Calculated properties

Crystal & Space group & Functional & Remark & Electron effective mass [m_e] \\
\hline
rhombohedral BaReF6 & R-3m, rhombohedral & TM & doubtful & 3.94 \\
triclinic C18H4F4N4Te4 & P-1, triclinic & MS1 & doubtful & 2.29 \\